1. an adlayer of CH3C on W(110), 1.14 nm² cell: r2SCAN+rVV10//rev-vdW-DF2 (remark: the surface itself rearranges; at best metastable in rev-vdW-DF2; a forced packing, past saturation) ΔE_f per adsorbate at 12.3 nm^-2 vs. CH₄(g) and H₂(g), mean 2.15 eV
2. amorphous In-Ga-Zn oxide (In:Ga:Zn = 1:1:2), Zn atom (bonded to 4 O; 3.95 Å from the defect) at an O vacancy (charge 0; the missing O was bonded to 1 In and 2 Ga; nearest metals Ga at 1.5 Å, Ga at 1.6 Å, In at 2.3 Å, Zn at 3.1 Å and Ga at 3.4 Å): HSE06 on r2SCAN geometries (remark: such values missed their lab check; a learned potential made the glass) ⁶⁷Zn quadrupolar coupling constant C_Q -27.1 MHz
3. Mn impurity replacing Hf at the 180° DW on (010) in the polar o-phase (Pca2_1) of Hf₀.₅Zr₀.₅O₂, Pbca-like wall with tetragonal mode reversed and polar layers in registry, layered cation order along c, q = 0, defect at (0, 0, 0) in the nonpolar parent cell, one defect per 53 Å² of wall, wall motion with O passing through the cation plane: r2SCAN on r2SCAN+rVV10 geometries (remark: not checked against measurements) barrier to the wall stepping through the defect in the more favourable direction 0.800 eV, energy barrier for the DW to step through the point defect, hard direction of motion 1.081 eV, E_a for domain-wall motion past the defect (overall, easy direction) 1.108 eV, E_a for domain-wall motion past the defect (overall, hard direction) 1.109 eV, E_b of the pristine domain wall (same wall area) 0.774 eV
4. low-density a-InGaZnO₄ (ρ = 4.75 g/cm³), Zn atom (bonded to 4 O; 3.49 Å from the defect) at an O vacancy holding two H (charge +2; as one H on metal and a hydroxyl; the missing O was bonded to 2 In, 1 Ga and 1 Zn; nearest metals Ga at 1.9 Å, In at 2.2 Å, In at 2.6 Å, Zn at 2.6 Å and Zn at 3.5 Å): LAK on r2SCAN geometries (remark: such values missed their lab check; a learned potential made the glass; the sign means little, as η is near 1) ⁶⁷Zn quadrupolar coupling constant C_Q -18.2 MHz
5. gaseous B(SiMe3)Cl2: PBE0-D3(BJ) central-atom-to-ligand B-Si distance 2.026 angstrom, central-atom-to-ligand B-Cl distance 1.751 angstrom, IAO atomic charge at the B centre -0.07 e, Bader charge of the central B atom 0.77 e
6. short-circuited Mo(110)/Hf₀.₅Zr₀.₅O₂(001)/Mo(110) capacitor with a polar Pca2_1 film, 8 cation planes thick, ordered alloy, bcc Mo strained to fit the film, abrupt single-domain model, polarization counted from cubic fluorite, with 1/2 O removed and 1/2 F added for each outermost cation at its top interface, polarized toward the top interface, planes counted from the interface that the polarization points away from: r2SCAN+rVV10 (remark: not checked against measurements) out-of-plane polar offset Δz(cation–anion) at cation plane 2 0.28 angstrom, out-of-plane polar offset Δz(cation–anion) at cation plane 3 0.29 angstrom, out-of-plane polar offset Δz(cation–anion) at cation plane 4 0.29 angstrom, out-of-plane polar offset Δz(cation–anion) at cation plane 5 0.29 angstrom, out-of-plane polar offset Δz(cation–anion) at cation plane 6 0.30 angstrom, out-of-plane polar offset Δz(cation–anion) at cation plane 7 0.29 angstrom
7. gas-phase reaction AlCl2(NSi2H6) → AlCl2 + NSi2H6, NSi2H6: disilylamido: a collision-limit estimate on PBE0-D3(BJ) (remark: not checked against measurements) log₁₀ of the upper-bound high-pressure-limit rate coefficient in s⁻¹ at 200 °C -29.5, log₁₀ of the upper-bound high-pressure-limit rate coefficient in s⁻¹ at 300 °C -21.0, log₁₀ of the upper-bound high-pressure-limit rate coefficient in s⁻¹ at 400 °C -15.0
8. H migration toward the Ni/Si-terminated (111) face of NiSi from just beneath it, axes b < a < c, 1.3 H atoms/nm², from its most stable site 2.15 to 4.3 Å deep to that up to 2.15 Å deep: rev-vdW-DF2 (remark: not checked against measurements) overall barrier height excluding zero-point energy 0.19 eV, zero-point vibrational energy (ZPVE) correction to the barrier height 0.02 eV, pre-exponential factor k_0 of the rate coefficient at 300 °C 8.5e+12 s⁻¹
9. gas-phase Al(CH₃)₂Cl···AlH₃ adduct formed prior to ligand exchange to AlH(CH₃)₂ and AlH₂Cl, singlet spin state: PW6B95-D3(BJ)//ωB97X-D3(BJ) (remark: not checked against measurements) enthalpy change from the free reactants at 298 K -111.8 kJ mol⁻¹
10. non-crystalline In–Ga–Zn oxide with [In]:[Ga]:[Zn] = 1:3:6, O vacancy (charge +1; the missing O was bonded to 2 Ga and 2 Zn; nearest metals Ga at 1.9 Å, Zn at 2.4 Å, Zn at 2.4 Å, Ga at 2.7 Å and Ga at 3.5 Å): HSE06 on r2SCAN geometries (remark: not checked against measurements; a learned potential made the glass; this form is never the stable one in HSE06) standard deviation of the complete electron paramagnetic resonance line shape from hyperfine coupling to indium, gallium and hydrogen nuclei 101.4 mT, standard deviation of the full EPR spectrum due to In, Ga and H hyperfine splittings excluding the largest-contributing nucleus 2.5 mT, PR_spin (fraction of cell, ≈150 atoms) 0.030
11. clean RuAl(110), N atom (in C6H15NSi; bonded to 2 C and Si) of reacted SiH3(NiPr2) (split into C6H15NSi (on Al and Ru) and 2 × H (on Ru)), adsorbed at an areal density of 1.00/nm²: RPBE ΔSCF on r2SCAN+rVV10 geometries (remark: its lab check passed, but had no case like this; other products may be lower) E_B(N 1s) (E_F = 0, calibrated to one experimental line) 398.27 eV
12. polar orthorhombic (Pca21) HfO2 with Sc on 6.25% of the cation sites and compensating vacancies on 1.56% of the O sites, (001) film at -3% biaxial strain, one quasi-random Hf30Sc2O63 cell, uniform polarization reversal through the tetragonal structure: r2SCAN+rVV10 mean displacement of the anion sublattice relative to the cation sublattice 0.580 angstrom, anion effective charge Z_eff averaged over its displacement -2.05 e
13. amorphous Ga-Zn oxide (Ga:Zn = 1:1), Ga atom (bonded to 4 O; 3.68 Å from the defect) at an O vacancy holding two H (charge 0; as two H on metals; the missing O was bonded to 2 Ga and 1 Zn; nearest metals Ga at 1.8 Å, Zn at 1.9 Å, Ga at 2.2 Å, Zn at 3.2 Å and Ga at 3.2 Å): HSE06 on r2SCAN geometries (remark: such values missed their lab check; a learned potential made the glass) ⁷¹Ga quadrupolar coupling constant C_Q 18.4 MHz
14. cubic carbon (C) [No. 227], substitutional Sc atom (Sc_C): DD-RSH-CAM minimum Sc–C interatomic distance in charge state -1 1.86 angstrom, off-centre displacement of the Sc atom at charge -1 0.10 angstrom
15. β-Si3N4(0001) with 6.0 OH and 6.0 NH per nm², reaction O-[C3H9Si]* + Hf(NMe2)4 → O-Hf(NMe2)3* + [C3H9Si]NMe2 (Hf(NMe2)4 = tetrakis(dimethylamido)hafnium) at a full inhibitor layer of (dimethylamino)trimethylsilane (bound by SiMe3(NMe2) + H* → SiC3H9* + C2H7N; 2.0 per nm²), less one molecule per cell,, 1.50 nm² cell, gas at 10 Pa: transition-state theory on rev-vdW-DF2//r2SCAN+rVV10 (remark: not checked against measurements; an unconfirmed saddle; the separated products may be too high; the slab has a lower form; with estimated vibrations) lg(r_net / s⁻¹) per site, competing pathways excluded, T = 150 °C -19.9, lg(r_net / s⁻¹) per site, competing pathways excluded, T = 250 °C -16.7, lg(r_net / s⁻¹) per site, competing pathways excluded, T = 350 °C -14.5
16. uncovered (0001) face of cobalt, C atom (in C4H4S; bonded to H, C and S, and to Co of the surface) of reacted thiophene (rearranged), adsorbed at an areal density of 1.19/nm²: r2SCAN ΔSCF on r2SCAN+rVV10 geometries (remark: not checked against measurements; other products may be lower) core-level C 1s binding-energy shift (relative to C bonded to H, C and S in gaseous thiophene, after adding the adsorbate-free surface's work function) -1.57 eV, initial-state part of the C 1s shift (relative to C bonded to H, C and S in gaseous thiophene, after adding the adsorbate-free surface's work function) 1.63 eV, final-state (screening) part of the C 1s shift (relative to C bonded to H, C and S in gaseous thiophene, after adding the adsorbate-free surface's work function) -3.20 eV
17. the gas-phase dissociative ionization e⁻ + MoMe6 → MoMe5 + CH3⁺ + 2 e⁻: PBE0-D3(BJ)//ωB97X-D3(BJ) (remark: not checked against measurements) thermochemical threshold at 0 K 10.83 eV
18. aluminium nitride (AlN), Sr-for-Al substitution (Sr_Al), charge-state-specific ground-state geometry: r2SCAN (remark: not checked against measurements) lowest principal value of the defect elastic dipole, q = +1, Fermi energy at the valence-band maximum (expansion positive) 19.1 eV, P_2 (principal elastic dipole components ordered P_1 ≤ P_2 ≤ P_3, positive = expansive), q = +1, E_F = E_VBM 19.2 eV, most positive principal value of the elastic dipole tensor for charge state +1, Fermi level pinned at the VBM (positive for an expansive defect) 25.6 eV
19. Cu [Fm-3m], Al-B pair (Al on Cu's site and interstitial B), 108-site supercell: r2SCAN d(Al–B) in the lowest-energy structure found 4.06 angstrom
20. methylated amorphous SiO₂ with 2.8 × 10¹⁴ Si-CH₃/cm² and 1.4 × 10¹⁴ OH/cm² (SiOCH model), reaction OH* + Si(OH)(OtBu)3 → C12H27O4Si* + H2O (Si(OH)(OtBu)3 = tris(tert-butoxy)(hydroxy)silane), 1.45 nm² supercell: HSE06-D3(BJ)//r2SCAN+rVV10 (remark: not checked against measurements; one patch of a glass that a learned potential made; the slab may have a lower form) final-state energy with products adsorbed, relative to reactants at infinite separation -0.99 eV, E(separated products) − E(separated reactants) -0.74 eV, overall energy change from isolated reactants to isolated products (with annealing of the surface) -0.87 eV, product desorption energy 0.26 eV
21. O vacancy with two H inside, in amorphous InGaO (cation ratio In:Ga = 1:5), average over sites: HISS (remark: a learned potential made the glass; not checked against measurements) reaction energy per H atom for vacancy filling by H₂ gas (negative if favourable), vacancy charge 0 empty and 0 filled, E_F at the conduction band minimum -0.02 eV, reaction energy per H atom for vacancy filling by H₂ gas (negative if favourable), vacancy charge +2 empty and 0 filled, E_F at the conduction band minimum -0.72 eV
22. wet-etch step in which aqueous HF₂⁻ breaks the Si-Ge bond of Si(OSiH₃)₂(GeH₃)-GeH₃ (cluster model for SiGe with native oxide on top), 3 additional explicit water molecules, 1 M etchant, associative mechanism: r2SCAN-D4/SMD//B3LYP-D4 (remark: this method missed its lab check; ωB97M-V's barriers for Ge and SiGe are far above those from measured etch rates) ΔG‡ at 25 °C (maximum rise in G from the reactants or any prior minimum) 42.9 kJ mol⁻¹, common logarithm of the transition-state theory (TST) rate per bond per second in 1 molar etchant at 25 °C 5.3
23. monoclinic ScAl₇N₈ [No. 8], Ru-for-Sc substitution (Ru_Sc), ordered phase of the alloy: HSE06 (remark: a charge may not be stable) highest stable charge q 3 e
24. bilayer of WSSe (Se-W-S from the bottom) on WSSe (S-W-Se from the bottom) in AbA BaB stacking, stacking listed bottom to top, anions in uppercase: HSE06 on r2SCAN+rVV10 geometries (remark: not checked against measurements) valence band maximum at the Γ point with respect to the top-surface vacuum level -6.046 eV, contribution of layer 1 from the bottom to the valence band maximum 50 %, contribution of layer 2 from the bottom to the valence band maximum 50 %, E_CBM(0.55 Γ→K) − E_vac (top side) -4.068 eV, proportion of the conduction-band-edge state localised in layer 1 from the bottom 50 %, proportion of the conduction-band-edge state localised in layer 2 from the bottom 50 %
25. H interstitial in amorphous In-Zn-O (In:Zn = 1:3): r2SCAN (remark: a learned potential made the glass; not checked against measurements) inter-site standard deviation of the lowest single-step proton migration barrier between O atoms, charge +1 0.23 eV
26. Hf at the Σ5 (310)[001] symmetric tilt grain boundary in bcc Mo, one solute atom per 0.78 nm²: r2SCAN (remark: this method missed its lab check) energy change on moving the solute from a substitutional site in bulk Mo to the most stable segregation site -0.30 eV
27. non-crystalline In–Ga–Zn oxide with [In]:[Ga]:[Zn] = 2:2:1, Zn atom (bonded to 4 O and 1 H; to 4 O without the defect; 1.68 Å from the defect) at interstitial H (charge -1; as H on metal; nearest metals Ga at 1.7 Å, Zn at 1.7 Å, In at 3.0 Å, Ga at 3.0 Å and In at 3.2 Å): LAK on r2SCAN geometries (remark: such values missed their lab check; a learned potential made the glass; usually not the lowest form at this charge; includes a lasting rearrangement of the glass; the sign means little, as η is near 1) ⁶⁷Zn quadrupolar coupling constant C_Q -16.3 MHz
28. zincblende SiGe, Pd-for-Si substitution (Pd_Si), atomically ordered alloy, net magnetization 1 μB/cell (q = +1), 0 μB/cell (q = 0): HISS (remark: the same atoms are lower as another defect; the spin is unsure; a lower electronic state was found; other motions may carry the capture; the carrier changes its orbital on the way; such barriers missed their lab check, and real ones can be far lower) ΔE_b for e⁻ capture (Marcus), initial charge state +1 0.81 eV
29. near-interface N vacancy in SiO₂/GaN(11̄00), depth 6.2 Å in GaN from interface 2, 4 Ga nearest neighbours: HSE06 (remark: one site in one model; a metastable level; this method missed its lab check) Fermi level above the amorphous SiO₂ VBM at which charge states +2 and +1 have equal formation energy 1.62 eV, E_c − E(+2/+1), amorphous SiO₂ 5.85 eV
30. amorphous HfO2 with 6.7 OH per nm², HfCl4 adsorbed on a full inhibitor layer of ethanol (bound by EtOH + OH* → C2H5O* + H2O; 5.9 per nm²), less one molecule per cell,, 1.19 nm² cell, gas at 10 Pa: transition-state theory on r2SCAN+rVV10 (remark: not checked against measurements; it binds more strongly between the inhibitors; one patch of a glass that a learned potential made; rates may be too high at low temperature; with estimated vibrations) log10(equilibrium coverage) of the molecularly adsorbed species at 250 °C, as a fraction of sites and with reactions neglected -7.9
31. C dangling bond (backed by three C, a C on a Si site of the top layer) with added OH near the interface of SiO2 on the polar faces of 4H-SiC (model 4), at a depth of 1.1 Å in 4H-SiC, measured from interface 1 between its Si face (0001) and SiO₂: HISS (remark: one site in one model; the site was built around H, so may be tight; a lower structure may be missing; not checked against measurements) passivation reaction energy (negative if exothermic) exchanging atoms with O2 molecules and H2 molecules (Fermi level at mid-gap of 4H-SiC) -3.48 eV, passivation reaction energy (negative if exothermic) from H2O, releasing 1/2 H2 (Fermi level at mid-gap of 4H-SiC) -0.72 eV
32. amorphous In-Zn mixed oxide with a molar In-to-Zn ratio of 5:1, O atom (bonded to 4 In; 3.12 Å from the defect) at an O vacancy (charge 0; the missing O was bonded to 4 In; nearest metals In at 2.0 Å, In at 2.1 Å, In at 2.3 Å, In at 2.4 Å and In at 3.5 Å): HSE06 on r2SCAN geometries (remark: such values missed their lab check; a learned potential made the glass; it may ionize in a larger cell; the sign means little, as η is near 1) nuclear quadrupole coupling constant C_Q of ¹⁷O 1.18 MHz